Relaxed structures from a DFT study of Co substituting for Sc at the coincidence interface of Al3Sc(111) with two sheets of graphene

They can include metastable forms and reference structures, such as a clean host or a free molecule. Learned potentials proposed many of the starting structures, and made any amorphous part.

A periodic cell (Al81CoSc26, net moment 0.7 μB), relaxed in r2SCAN+rVV10:
108
Lattice="12.2402 0 0 0 12.2402 0 0 0 12.2402" pbc="T T T"
Al 1.939 1.943 0.001
Al 10.302 1.941 0.005
Al 1.939 10.305 0.001
Al 10.299 10.304 0.005
Co 12.226 0.007 0.688
Al 2.012 0.003 2.026
Al 6.118 0.003 2.042
Al 10.218 0.003 2.033
Al 4.059 2.033 2.027
Al 8.178 2.034 2.029
Al 12.238 2.022 2.031
Al 2.029 4.065 2.028
Al 6.12 4.087 2.028
Al 10.209 4.064 2.029
Al -0.001 6.123 2.043
Al 4.082 6.123 2.028
Al 8.155 6.123 2.028
Al 2.029 8.184 2.028
Al 6.119 8.16 2.028
Al 10.209 8.183 2.028
Al 4.058 10.213 2.026
Al 8.177 10.213 2.029
Al 12.239 10.226 2.029
Sc 4.074 0.003 4.075
Sc 8.164 0.003 4.079
Sc 12.238 0.003 4.105
Al 2.038 2.042 4.078
Al 6.119 2.042 4.075
Al 10.199 2.044 4.08
Sc 4.075 4.081 4.064
Sc 8.161 4.082 4.066
Sc 12.239 4.079 4.078
Al 2.037 6.123 4.075
Al 6.119 6.123 4.067
Al 10.2 6.124 4.075
Sc -0.001 8.168 4.077
Sc 4.076 8.165 4.064
Sc 8.161 8.166 4.066
Al 2.038 10.204 4.076
Al 6.118 10.204 4.075
Al 10.2 10.204 4.079
Al 2.043 0.003 6.123
Al 6.118 0.003 6.116
Al 10.195 0.003 6.124
Al -0.001 2.048 6.123
Al 4.081 2.044 6.116
Al 8.156 2.044 6.116
Al 2.04 4.084 6.116
Al 6.119 4.078 6.119
Al 10.198 4.085 6.116
Al -0.001 6.124 6.116
Al 4.074 6.123 6.119
Al 8.163 6.123 6.119
Al 2.04 8.163 6.116
Al 6.119 8.169 6.119
Al 10.199 8.162 6.116
Al 0 10.199 6.123
Al 4.081 10.203 6.116
Al 8.157 10.203 6.117
Sc 0 0.004 8.128
Sc 4.081 0.004 8.156
Sc 8.156 0.003 8.156
Al 2.03 2.035 8.166
Al 6.119 2.045 8.161
Al 10.209 2.034 8.168
Sc 4.067 4.071 8.167
Sc 8.172 4.071 8.168
Sc 12.239 4.087 8.156
Al 2.042 6.123 8.161
Al 6.119 6.123 8.166
Al 10.198 6.124 8.162
Sc -0.001 8.16 8.155
Sc 4.066 8.176 8.167
Sc 8.172 8.175 8.167
Al 2.03 10.212 8.165
Al 6.119 10.202 8.16
Al 10.209 10.213 8.166
Al 1.967 0.004 10.247
Al 6.12 0.003 10.193
Al 0.001 1.972 10.246
Al 4.058 2.029 10.205
Al 8.183 2.028 10.207
Al 2.024 4.061 10.205
Al 6.119 4.081 10.198
Al 10.215 4.06 10.206
Al 4.077 6.124 10.197
Al 8.163 6.124 10.198
Al 12.238 6.124 10.193
Al 2.024 8.187 10.205
Al 6.118 8.166 10.198
Al 10.214 8.185 10.205
Al 4.056 10.218 10.205
Al 8.181 10.219 10.206
Al 0 10.275 10.246
Al 10.274 0.004 10.25
Sc 4.106 0.004 12.235
Sc 8.133 0.003 12.236
Al 6.12 2.045 12.239
Sc -0.001 4.11 12.235
Sc 4.068 4.072 12.233
Sc 8.172 4.071 12.233
Al 2.041 6.124 12.238
Al 6.119 6.123 12.228
Al 10.197 6.123 12.238
Sc -0.001 8.138 12.236
Sc 4.067 8.175 12.233
Sc 8.171 8.176 12.233
Al 6.119 10.202 12.238

A periodic cell (Al54C64CoSc17, net moment 1.7 μB), relaxed in r2SCAN+rVV10 with the first 44 atoms held:
136
Lattice="8.6554 4.9972 0 -8.6554 4.9972 0 0 0 22.6063" pbc="T T T"
C -0.731 1.244 16.466
C 2.155 1.244 16.472
C -2.894 2.493 16.453
C -0.009 2.493 16.47
C 1.433 2.492 16.475
C 4.319 2.493 16.47
C -5.058 3.741 16.466
C -2.172 3.741 16.467
C -0.73 3.742 16.472
C 2.155 3.742 16.477
C 3.598 3.743 16.466
C 6.482 3.743 16.467
C -7.221 4.992 16.475
C -4.337 4.991 16.477
C -2.893 4.991 16.479
C -0.01 4.992 16.477
C 1.433 4.992 16.479
C 4.319 4.992 16.453
C 5.761 4.992 16.453
C 8.646 4.992 16.477
C -5.058 6.242 16.475
C -2.172 6.242 16.477
C -0.73 6.241 16.475
C 2.155 6.242 16.467
C 3.598 6.241 16.453
C 6.482 6.241 16.453
C -2.894 7.49 16.472
C -0.008 7.489 16.477
C 1.434 7.49 16.472
C 4.319 7.49 16.453
C -0.73 8.739 16.479
C 2.155 8.739 16.47
Al -2.2 2.061 20.087
Al 0.738 2.064 20.078
Al -6.503 4.604 20.078
Al -0.728 4.604 20.079
Al 5.04 4.607 20.087
Al -5.081 7.057 20.078
Al -2.149 7.057 20.079
Al 0.686 7.061 20.079
Al 3.625 7.058 20.087
Sc -3.615 4.575 20.22
Sc 2.155 4.575 20.22
Sc 7.925 4.575 20.22
Al -0.734 1.253 2.311
Sc 2.151 1.256 2.309
Al -5.059 3.757 2.312
Al -2.181 3.758 2.311
Al 0.709 3.756 2.312
Al 3.588 3.755 2.31
Al 6.481 3.755 2.312
Al 2.15 6.249 2.311
Al -3.619 6.251 2.312
Sc -0.734 6.253 2.308
Sc 5.036 6.252 2.314
Al 0.704 8.753 2.311
Al -2.177 2.092 4.674
Al 0.71 2.092 4.671
Al 3.591 2.09 4.67
Al -6.507 4.593 4.672
Sc -3.621 4.585 4.686
Al -0.735 4.592 4.67
Sc 2.152 4.594 4.684
Al 5.034 4.589 4.675
Sc 7.916 4.594 4.683
Al -2.177 7.087 4.668
Al 0.704 7.089 4.669
Al 3.593 7.089 4.675
Sc -0.713 2.944 7.005
Sc -3.622 7.896 7.005
Sc 2.123 7.94 7.004
Al 0.67 0.423 7.077
Al -3.621 2.925 7.075
Al 2.16 2.965 7.076
Al -5.043 5.401 7.078
Al -2.203 5.4 7.077
Al 0.74 5.42 7.076
Al 3.594 5.427 7.071
Al 6.471 5.428 7.068
Al -0.75 7.963 7.074
Co 5.034 6.255 8.915
Al -0.821 1.239 9.446
Sc 2.144 1.27 9.37
Al -5.003 3.71 9.447
Al 2.226 6.236 9.447
Sc -0.739 6.269 9.365
Al -2.241 3.716 9.454
Al 0.753 3.799 9.511
Al 3.603 3.846 9.45
Al 6.457 3.851 9.454
Al -3.625 6.21 9.51
Al 0.653 8.796 9.507
C 0.102 0.137 13.113
C -2.062 1.386 13.102
C 0.823 1.386 13.104
C 2.266 1.386 13.098
C -4.225 2.635 13.102
C -1.34 2.635 13.105
C 0.102 2.636 13.108
C 2.988 2.636 13.105
C 4.43 2.636 13.109
C -6.389 3.884 13.112
C -3.504 3.884 13.107
C -2.062 3.885 13.108
C 0.824 3.884 13.112
C 2.266 3.885 13.112
C 5.152 3.885 13.106
C 6.594 3.885 13.111
C -5.667 5.133 13.105
C -4.225 5.134 13.11
C -1.34 5.134 13.117
C 0.102 5.135 13.12
C 2.988 5.134 13.108
C 4.43 5.135 13.103
C 7.315 5.134 13.109
C -3.504 6.383 13.11
C -2.061 6.384 13.117
C 0.824 6.383 13.122
C 2.266 6.383 13.111
C 5.152 6.383 13.1
C -1.34 7.632 13.121
C 0.102 7.632 13.123
C 2.988 7.632 13.107
C 0.824 8.882 13.117
Al 0.732 0.432 22.52
Al -3.618 2.889 22.522
Al 2.153 2.888 22.522
Al -5.08 5.427 22.521
Al -2.154 5.428 22.521
Al 0.69 5.428 22.52
Al 3.617 5.428 22.521
Al 6.461 5.427 22.521
Al -0.733 7.886 22.522
Sc -0.732 2.916 22.584
Sc 5.038 2.917 22.584
Sc 2.153 7.914 22.584

A periodic cell (Al54C64CoSc17, net moment 1.7 μB), relaxed in r2SCAN+rVV10 with the first 44 atoms held:
136
Lattice="8.6554 4.9972 0 -8.6554 4.9972 0 0 0 22.6063" pbc="T T T"
C -0.731 1.244 16.466
C 2.155 1.244 16.472
C -2.894 2.493 16.453
C -0.009 2.493 16.47
C 1.433 2.492 16.475
C 4.319 2.493 16.47
C -5.058 3.741 16.466
C -2.172 3.741 16.467
C -0.73 3.742 16.472
C 2.155 3.742 16.477
C 3.598 3.743 16.466
C 6.482 3.743 16.467
C -7.221 4.992 16.475
C -4.337 4.991 16.477
C -2.893 4.991 16.479
C -0.01 4.992 16.477
C 1.433 4.992 16.479
C 4.319 4.992 16.453
C 5.761 4.992 16.453
C 8.646 4.992 16.477
C -5.058 6.242 16.475
C -2.172 6.242 16.477
C -0.73 6.241 16.475
C 2.155 6.242 16.467
C 3.598 6.241 16.453
C 6.482 6.241 16.453
C -2.894 7.49 16.472
C -0.008 7.489 16.477
C 1.434 7.49 16.472
C 4.319 7.49 16.453
C -0.73 8.739 16.479
C 2.155 8.739 16.47
Al -2.2 2.061 20.087
Al 0.738 2.064 20.078
Al -6.503 4.604 20.078
Al -0.728 4.604 20.079
Al 5.04 4.607 20.087
Al -5.081 7.057 20.078
Al -2.149 7.057 20.079
Al 0.686 7.061 20.079
Al 3.625 7.058 20.087
Sc -3.615 4.575 20.22
Sc 2.155 4.575 20.22
Sc 7.925 4.575 20.22
Al -0.736 1.253 2.311
Sc 2.149 1.254 2.307
Al -5.063 3.754 2.311
Al -2.184 3.753 2.308
Al 0.709 3.753 2.31
Al 3.588 3.754 2.309
Al 6.48 3.755 2.31
Al -3.622 6.247 2.309
Al 2.15 6.248 2.309
Sc -0.736 6.25 2.312
Sc 5.034 6.251 2.308
Al 0.702 8.753 2.308
Al -2.181 2.088 4.668
Al 0.706 2.088 4.666
Al 3.587 2.089 4.666
Al -6.508 4.59 4.668
Sc -3.621 4.591 4.682
Al -0.738 4.587 4.673
Sc 2.143 4.591 4.68
Al 5.031 4.59 4.67
Sc 7.917 4.583 4.683
Al -2.18 7.086 4.672
Al 0.706 7.087 4.671
Al 3.594 7.086 4.669
Sc -0.74 2.896 7.003
Sc 5.005 2.939 7.001
Sc 2.17 7.938 7
Al 0.679 0.399 7.073
Al -3.613 2.962 7.074
Al 2.132 2.962 7.072
Al -5.034 5.418 7.073
Al -2.181 5.423 7.068
Al 0.698 5.425 7.065
Al 3.552 5.417 7.074
Al 6.494 5.398 7.075
Al -0.739 7.919 7.072
Co -0.743 6.248 8.911
Sc 2.142 1.267 9.364
Al 0.685 3.849 9.449
Al -3.548 6.233 9.445
Al 2.064 6.234 9.444
Sc 5.026 6.263 9.368
Al -2.12 8.705 9.445
Al 0.64 8.708 9.444
Al -0.744 1.204 9.496
Al -5.022 3.794 9.5
Al -2.169 3.845 9.453
Al 3.532 3.794 9.499
C 0.149 0.22 13.117
C -2.013 1.47 13.104
C 0.87 1.469 13.106
C 2.314 1.47 13.098
C -4.179 2.72 13.104
C -1.292 2.719 13.109
C 0.149 2.72 13.111
C 3.036 2.72 13.105
C 4.478 2.719 13.111
C -6.342 3.968 13.116
C -3.456 3.969 13.111
C -2.014 3.969 13.11
C 0.871 3.969 13.114
C 2.313 3.969 13.114
C 5.199 3.967 13.111
C 6.642 3.968 13.116
C -5.62 5.216 13.106
C -4.177 5.217 13.112
C -1.292 5.218 13.115
C 0.149 5.218 13.117
C 3.034 5.217 13.114
C 4.477 5.217 13.103
C 7.363 5.217 13.116
C -3.456 6.467 13.111
C -2.013 6.467 13.116
C 0.871 6.467 13.119
C 2.313 6.467 13.117
C 5.199 6.467 13.095
C -1.292 7.715 13.119
C 0.149 7.716 13.121
C 3.034 7.716 13.114
C 0.871 8.965 13.12
Al 0.731 0.43 22.52
Al -3.618 2.888 22.522
Al 2.151 2.888 22.521
Al -5.081 5.427 22.519
Al -2.154 5.427 22.519
Al 0.689 5.426 22.52
Al 3.616 5.428 22.52
Al 6.46 5.426 22.521
Al -0.733 7.884 22.521
Sc -0.733 2.916 22.583
Sc 5.038 2.915 22.582
Sc 2.151 7.912 22.582

A periodic cell (Al54C64CoSc17, net moment 1.5 μB), relaxed in r2SCAN+rVV10 with the first 44 atoms held:
136
Lattice="8.6554 4.9972 0 -8.6554 4.9972 0 0 0 22.6063" pbc="T T T"
C -0.731 1.244 16.466
C 2.155 1.244 16.472
C -2.894 2.493 16.453
C -0.009 2.493 16.47
C 1.433 2.492 16.475
C 4.319 2.493 16.47
C -5.058 3.741 16.466
C -2.172 3.741 16.467
C -0.73 3.742 16.472
C 2.155 3.742 16.477
C 3.598 3.743 16.466
C 6.482 3.743 16.467
C -7.221 4.992 16.475
C -4.337 4.991 16.477
C -2.893 4.991 16.479
C -0.01 4.992 16.477
C 1.433 4.992 16.479
C 4.319 4.992 16.453
C 5.761 4.992 16.453
C 8.646 4.992 16.477
C -5.058 6.242 16.475
C -2.172 6.242 16.477
C -0.73 6.241 16.475
C 2.155 6.242 16.467
C 3.598 6.241 16.453
C 6.482 6.241 16.453
C -2.894 7.49 16.472
C -0.008 7.489 16.477
C 1.434 7.49 16.472
C 4.319 7.49 16.453
C -0.73 8.739 16.479
C 2.155 8.739 16.47
Al -2.2 2.061 20.087
Al 0.738 2.064 20.078
Al -6.503 4.604 20.078
Al -0.728 4.604 20.079
Al 5.04 4.607 20.087
Al -5.081 7.057 20.078
Al -2.149 7.057 20.079
Al 0.686 7.061 20.079
Al 3.625 7.058 20.087
Sc -3.615 4.575 20.22
Sc 2.155 4.575 20.22
Sc 7.925 4.575 20.22
Sc 2.15 1.249 2.314
Al -0.736 1.255 2.312
Al -5.068 3.751 2.328
Al -2.181 3.755 2.312
Al 0.709 3.755 2.313
Al 3.588 3.755 2.312
Al 6.478 3.755 2.313
Al -3.62 6.251 2.312
Sc -0.731 6.256 2.315
Al 2.149 6.258 2.327
Sc 5.03 6.255 2.314
Al 0.711 8.749 2.327
Al -2.201 2.089 4.687
Al 0.718 2.075 4.689
Al 3.578 2.075 4.688
Al -6.508 4.556 4.706
Sc -3.602 4.603 4.668
Al -0.729 4.609 4.689
Sc 2.147 4.566 4.669
Al 5.023 4.608 4.689
Sc 7.895 4.604 4.668
Al -2.158 7.086 4.689
Al 0.735 7.107 4.708
Al 3.563 7.105 4.704
Co 2.161 7.918 6.652
Sc -0.742 2.928 6.999
Sc 5.031 2.927 6.998
Al -3.722 2.934 7.053
Al 2.144 2.981 7.067
Al -7.908 5.337 7.055
Al -5.112 5.341 7.055
Al -2.229 5.399 7.067
Al 6.517 5.399 7.066
Al 0.753 5.505 7.056
Al 3.536 5.506 7.054
Al -0.642 7.93 7.054
Al -0.716 1.231 9.441
Sc 2.143 1.317 9.4
Al -5.133 3.724 9.358
Al 0.72 3.802 9.446
Al 3.563 3.803 9.444
Sc -0.788 6.235 9.398
Sc 5.074 6.236 9.401
Al 2.143 6.33 9.369
Al 0.762 8.724 9.369
Al -2.229 3.761 9.451
Al -3.652 6.227 9.451
Al -2.141 8.756 9.452
C 0.083 0.086 13.098
C -2.078 1.336 13.087
C 0.804 1.336 13.086
C 2.248 1.336 13.077
C -4.244 2.587 13.081
C -1.358 2.586 13.096
C 0.084 2.586 13.098
C 2.97 2.587 13.088
C 4.412 2.585 13.098
C -6.408 3.834 13.091
C -3.522 3.835 13.092
C -2.08 3.834 13.1
C 0.806 3.834 13.104
C 2.247 3.835 13.1
C 5.134 3.834 13.098
C 6.576 3.835 13.105
C -5.685 5.082 13.083
C -4.243 5.084 13.094
C -1.358 5.083 13.107
C 0.084 5.084 13.109
C 2.969 5.083 13.096
C 4.411 5.082 13.085
C 7.297 5.083 13.1
C -3.522 6.333 13.101
C -2.08 6.333 13.108
C 0.806 6.333 13.106
C 2.248 6.333 13.097
C 5.133 6.333 13.074
C -1.358 7.583 13.11
C 0.084 7.583 13.107
C 2.969 7.582 13.09
C 0.805 8.832 13.098
Al 0.735 0.433 22.521
Al -3.62 2.887 22.524
Al 2.152 2.888 22.521
Al -5.083 5.429 22.522
Al -2.153 5.429 22.52
Al 0.687 5.429 22.521
Al 3.617 5.43 22.522
Al 6.458 5.427 22.521
Al -0.733 7.883 22.523
Sc -0.733 2.917 22.59
Sc 5.038 2.917 22.59
Sc 2.152 7.914 22.601

A periodic cell (Al54C64CoSc17, net moment 1.7 μB), relaxed in r2SCAN+rVV10 with the first 44 atoms held:
136
Lattice="8.6554 4.9972 0 -8.6554 4.9972 0 0 0 22.6063" pbc="T T T"
C -0.731 1.244 16.466
C 2.155 1.244 16.472
C -2.894 2.493 16.453
C -0.009 2.493 16.47
C 1.433 2.492 16.475
C 4.319 2.493 16.47
C -5.058 3.741 16.466
C -2.172 3.741 16.467
C -0.73 3.742 16.472
C 2.155 3.742 16.477
C 3.598 3.743 16.466
C 6.482 3.743 16.467
C -7.221 4.992 16.475
C -4.337 4.991 16.477
C -2.893 4.991 16.479
C -0.01 4.992 16.477
C 1.433 4.992 16.479
C 4.319 4.992 16.453
C 5.761 4.992 16.453
C 8.646 4.992 16.477
C -5.058 6.242 16.475
C -2.172 6.242 16.477
C -0.73 6.241 16.475
C 2.155 6.242 16.467
C 3.598 6.241 16.453
C 6.482 6.241 16.453
C -2.894 7.49 16.472
C -0.008 7.489 16.477
C 1.434 7.49 16.472
C 4.319 7.49 16.453
C -0.73 8.739 16.479
C 2.155 8.739 16.47
Al -2.2 2.061 20.087
Al 0.738 2.064 20.078
Al -6.503 4.604 20.078
Al -0.728 4.604 20.079
Al 5.04 4.607 20.087
Al -5.081 7.057 20.078
Al -2.149 7.057 20.079
Al 0.686 7.061 20.079
Al 3.625 7.058 20.087
Sc -3.615 4.575 20.22
Sc 2.155 4.575 20.22
Sc 7.925 4.575 20.22
Al -0.734 1.253 2.311
Sc 2.151 1.256 2.309
Al -5.059 3.757 2.312
Al -2.181 3.757 2.311
Al 0.709 3.756 2.312
Al 3.588 3.755 2.31
Al 6.481 3.755 2.312
Al 2.15 6.249 2.311
Al -3.619 6.251 2.312
Sc -0.734 6.253 2.308
Sc 5.036 6.252 2.313
Al 0.705 8.753 2.311
Al -2.177 2.092 4.674
Al 0.71 2.091 4.671
Al 3.591 2.09 4.67
Al -6.507 4.593 4.672
Sc -3.621 4.585 4.686
Al -0.735 4.592 4.67
Sc 2.152 4.594 4.684
Al 5.034 4.589 4.675
Sc 7.916 4.593 4.683
Al -2.177 7.087 4.668
Al 0.704 7.089 4.668
Al 3.593 7.088 4.675
Sc -0.712 2.944 7.005
Sc -3.622 7.895 7.005
Sc 2.123 7.94 7.004
Al 0.67 0.423 7.077
Al -3.621 2.925 7.075
Al 2.16 2.965 7.076
Al -5.043 5.401 7.077
Al -2.203 5.4 7.076
Al 0.74 5.42 7.076
Al 3.594 5.427 7.071
Al 6.471 5.428 7.067
Al -0.75 7.962 7.074
Co 5.034 6.254 8.915
Al -0.821 1.239 9.445
Sc 2.144 1.27 9.37
Al -5.003 3.711 9.446
Al 3.604 3.847 9.45
Al 2.226 6.236 9.447
Sc -0.739 6.268 9.364
Al -2.242 3.716 9.453
Al 0.753 3.799 9.51
Al 6.457 3.851 9.454
Al -3.625 6.21 9.509
Al 0.653 8.796 9.508
C 0.076 0.057 13.11
C -2.089 1.306 13.1
C 0.796 1.306 13.102
C 2.24 1.306 13.096
C -4.251 2.555 13.099
C -1.366 2.555 13.102
C 0.076 2.556 13.107
C 2.962 2.556 13.103
C 4.404 2.556 13.107
C -6.416 3.804 13.109
C -3.53 3.804 13.104
C -2.088 3.805 13.106
C 0.798 3.804 13.111
C 2.24 3.805 13.11
C 5.125 3.805 13.104
C 6.568 3.805 13.108
C -5.693 5.053 13.103
C -4.252 5.054 13.108
C -1.366 5.054 13.117
C 0.076 5.054 13.118
C 2.962 5.054 13.106
C 4.404 5.055 13.101
C 7.289 5.054 13.106
C -3.531 6.303 13.109
C -2.087 6.303 13.116
C 0.797 6.303 13.12
C 2.24 6.303 13.109
C 5.125 6.303 13.097
C -1.366 7.552 13.118
C 0.076 7.552 13.12
C 2.962 7.552 13.104
C 0.798 8.802 13.113
Al 0.732 0.432 22.519
Al -3.618 2.889 22.522
Al 2.153 2.888 22.522
Al -5.08 5.427 22.52
Al -2.154 5.428 22.521
Al 0.69 5.428 22.52
Al 3.617 5.428 22.521
Al 6.461 5.427 22.521
Al -0.734 7.886 22.522
Sc -0.732 2.916 22.584
Sc 5.038 2.917 22.584
Sc 2.153 7.914 22.583

A periodic cell (Al54C64CoSc17, net moment 1.7 μB), relaxed in r2SCAN+rVV10 with the first 44 atoms held:
136
Lattice="8.6554 4.9972 0 -8.6554 4.9972 0 0 0 22.6063" pbc="T T T"
C -0.731 1.244 16.466
C 2.155 1.244 16.472
C -2.894 2.493 16.453
C -0.009 2.493 16.47
C 1.433 2.492 16.475
C 4.319 2.493 16.47
C -5.058 3.741 16.466
C -2.172 3.741 16.467
C -0.73 3.742 16.472
C 2.155 3.742 16.477
C 3.598 3.743 16.466
C 6.482 3.743 16.467
C -7.221 4.992 16.475
C -4.337 4.991 16.477
C -2.893 4.991 16.479
C -0.01 4.992 16.477
C 1.433 4.992 16.479
C 4.319 4.992 16.453
C 5.761 4.992 16.453
C 8.646 4.992 16.477
C -5.058 6.242 16.475
C -2.172 6.242 16.477
C -0.73 6.241 16.475
C 2.155 6.242 16.467
C 3.598 6.241 16.453
C 6.482 6.241 16.453
C -2.894 7.49 16.472
C -0.008 7.489 16.477
C 1.434 7.49 16.472
C 4.319 7.49 16.453
C -0.73 8.739 16.479
C 2.155 8.739 16.47
Al -2.2 2.061 20.087
Al 0.738 2.064 20.078
Al -6.503 4.604 20.078
Al -0.728 4.604 20.079
Al 5.04 4.607 20.087
Al -5.081 7.057 20.078
Al -2.149 7.057 20.079
Al 0.686 7.061 20.079
Al 3.625 7.058 20.087
Sc -3.615 4.575 20.22
Sc 2.155 4.575 20.22
Sc 7.925 4.575 20.22
Al -0.735 1.252 2.31
Sc 2.151 1.255 2.313
Al -5.059 3.755 2.312
Al -2.18 3.756 2.311
Al 0.712 3.758 2.311
Al 3.589 3.758 2.311
Al 6.479 3.756 2.312
Al -3.619 6.25 2.311
Sc -0.734 6.253 2.309
Al 2.151 6.252 2.312
Sc 5.036 6.253 2.308
Al 0.703 8.753 2.309
Al -2.181 2.092 4.668
Al 0.707 2.092 4.674
Al 3.593 2.093 4.674
Al -6.506 4.59 4.675
Sc -3.624 4.594 4.683
Al -0.737 4.593 4.672
Sc 2.149 4.585 4.686
Al 5.035 4.593 4.67
Sc 7.923 4.594 4.684
Al -2.175 7.089 4.671
Al 0.707 7.088 4.669
Al 3.594 7.087 4.668
Sc -0.762 2.943 7.003
Sc 5.058 2.944 7.005
Sc 2.148 7.896 7.004
Al 0.709 0.43 7.069
Al 2.148 2.925 7.076
Al -3.635 2.965 7.074
Al -5.069 5.429 7.067
Al -2.215 5.42 7.077
Al 0.727 5.401 7.078
Al 3.568 5.4 7.075
Al 6.509 5.421 7.075
Al -0.725 7.964 7.076
Co 2.148 1.254 8.914
Al -0.659 1.239 9.441
Al 3.527 3.713 9.447
Al -5.083 3.852 9.448
Sc -0.74 6.268 9.368
Sc 5.032 6.269 9.366
Al 0.766 3.713 9.452
Al -2.231 3.798 9.51
Al 6.524 3.8 9.51
Al -3.701 6.237 9.451
Al 2.147 6.209 9.506
Al 0.72 8.846 9.455
C 0.078 0.09 13.11
C -2.085 1.339 13.104
C 0.8 1.339 13.104
C 2.242 1.339 13.103
C -4.25 2.589 13.104
C -1.364 2.588 13.108
C 0.078 2.588 13.106
C 2.963 2.587 13.104
C 4.405 2.588 13.107
C -6.414 3.838 13.108
C -3.528 3.838 13.11
C -2.086 3.837 13.111
C 0.8 3.837 13.11
C 2.242 3.837 13.109
C 5.127 3.837 13.109
C 6.569 3.838 13.113
C -5.692 5.087 13.105
C -4.25 5.087 13.109
C -1.364 5.087 13.118
C 0.078 5.087 13.121
C 2.963 5.086 13.111
C 4.405 5.086 13.103
C 7.291 5.086 13.112
C -3.528 6.336 13.11
C -2.086 6.336 13.119
C 0.799 6.336 13.121
C 2.242 6.336 13.114
C 5.127 6.336 13.095
C -1.364 7.585 13.12
C 0.078 7.585 13.123
C 2.963 7.585 13.11
C 0.799 8.835 13.112
Al 0.732 0.431 22.52
Al -3.619 2.889 22.523
Al 2.153 2.888 22.521
Al -5.08 5.427 22.52
Al -2.153 5.429 22.52
Al 0.69 5.427 22.521
Al 3.616 5.428 22.521
Al 6.461 5.428 22.521
Al -0.732 7.886 22.522
Sc -0.731 2.917 22.584
Sc 5.038 2.916 22.584
Sc 2.153 7.915 22.584

A periodic cell (Al54C64CoSc17, net moment 1.7 μB), relaxed in r2SCAN+rVV10 with the first 44 atoms held:
136
Lattice="8.6554 4.9972 0 -8.6554 4.9972 0 0 0 22.6063" pbc="T T T"
C -0.731 1.244 16.466
C 2.155 1.244 16.472
C -2.894 2.493 16.453
C -0.009 2.493 16.47
C 1.433 2.492 16.475
C 4.319 2.493 16.47
C -5.058 3.741 16.466
C -2.172 3.741 16.467
C -0.73 3.742 16.472
C 2.155 3.742 16.477
C 3.598 3.743 16.466
C 6.482 3.743 16.467
C -7.221 4.992 16.475
C -4.337 4.991 16.477
C -2.893 4.991 16.479
C -0.01 4.992 16.477
C 1.433 4.992 16.479
C 4.319 4.992 16.453
C 5.761 4.992 16.453
C 8.646 4.992 16.477
C -5.058 6.242 16.475
C -2.172 6.242 16.477
C -0.73 6.241 16.475
C 2.155 6.242 16.467
C 3.598 6.241 16.453
C 6.482 6.241 16.453
C -2.894 7.49 16.472
C -0.008 7.489 16.477
C 1.434 7.49 16.472
C 4.319 7.49 16.453
C -0.73 8.739 16.479
C 2.155 8.739 16.47
Al -2.2 2.061 20.087
Al 0.738 2.064 20.078
Al -6.503 4.604 20.078
Al -0.728 4.604 20.079
Al 5.04 4.607 20.087
Al -5.081 7.057 20.078
Al -2.149 7.057 20.079
Al 0.686 7.061 20.079
Al 3.625 7.058 20.087
Sc -3.615 4.575 20.22
Sc 2.155 4.575 20.22
Sc 7.925 4.575 20.22
Al -0.735 1.254 2.311
Sc 2.149 1.255 2.307
Al -5.063 3.755 2.312
Al -2.183 3.754 2.309
Al 0.71 3.754 2.311
Al 3.588 3.754 2.31
Al 6.48 3.756 2.311
Al -3.622 6.248 2.31
Al 2.15 6.25 2.31
Sc -0.736 6.251 2.313
Sc 5.034 6.252 2.309
Al 0.703 8.754 2.309
Al -2.181 2.089 4.669
Al 0.707 2.089 4.667
Al 3.588 2.091 4.668
Al -6.507 4.591 4.669
Sc -3.62 4.593 4.684
Al -0.738 4.589 4.675
Sc 2.144 4.593 4.682
Al 5.032 4.591 4.671
Sc 7.917 4.584 4.684
Al -2.18 7.088 4.673
Al 0.707 7.089 4.672
Al 3.594 7.088 4.671
Sc -0.74 2.898 7.003
Sc 5.006 2.941 7.003
Sc 2.171 7.94 7.003
Al 0.68 0.402 7.074
Al -3.612 2.964 7.076
Al 2.132 2.964 7.073
Al -5.034 5.42 7.074
Al -2.18 5.425 7.071
Al 0.699 5.427 7.069
Al 3.553 5.419 7.076
Al 6.494 5.4 7.076
Al -0.738 7.922 7.071
Co -0.743 6.264 8.914
Sc 2.143 1.268 9.366
Al -3.547 6.233 9.447
Al 2.065 6.234 9.447
Sc 5.027 6.264 9.37
Al -2.118 8.704 9.448
Al 0.64 8.707 9.447
Al -0.743 1.208 9.5
Al -5.02 3.796 9.502
Al -2.169 3.844 9.455
Al 0.686 3.848 9.451
Al 3.533 3.795 9.5
C -2.072 1.264 13.109
C 0.811 1.264 13.11
C -4.238 2.515 13.108
C -1.351 2.514 13.117
C 0.09 2.514 13.118
C 2.976 2.514 13.11
C -6.401 3.762 13.118
C -3.516 3.763 13.117
C -2.073 3.763 13.119
C 0.812 3.763 13.122
C 2.254 3.764 13.121
C 5.14 3.762 13.115
C -8.565 5.011 13.12
C -5.679 5.011 13.11
C -4.237 5.012 13.118
C -1.351 5.012 13.123
C 0.09 5.012 13.125
C 2.975 5.012 13.12
C 4.417 5.011 13.109
C 7.304 5.011 13.118
C -6.401 6.261 13.103
C -3.515 6.261 13.118
C -2.073 6.261 13.122
C 0.811 6.261 13.124
C 2.253 6.261 13.122
C 5.14 6.261 13.099
C -4.237 7.511 13.116
C -1.351 7.51 13.122
C 0.09 7.51 13.124
C 2.975 7.51 13.117
C -2.073 8.759 13.118
C 0.812 8.759 13.12
Al 0.731 0.43 22.52
Al -3.618 2.888 22.522
Al 2.151 2.888 22.521
Al -5.081 5.427 22.52
Al -2.153 5.427 22.52
Al 0.69 5.426 22.52
Al 3.616 5.428 22.52
Al 6.46 5.426 22.521
Al -0.733 7.885 22.521
Sc -0.733 2.917 22.583
Sc 5.038 2.915 22.583
Sc 2.152 7.913 22.582
